Crystal  System  Functional  Remark  ¹¹⁵In C_Q [MHz]
a-InGaZnO₄ (low density, 5.24 g/cc)  In atom (bonded to 4 O; 3.10 Å from the defect) at an O vacancy (charge +2; the missing O was bonded to 2 In, 1 Ga and 1 Zn; nearest metals Zn at 1.9 Å, Ga at 2.0 Å, In at 2.3 Å, In at 3.1 Å and In at 3.6 Å)  LAK on r2SCAN geometries  such values missed their lab check, which had only other elements; a learned potential made the glass; includes a lasting rearrangement of the glass  -190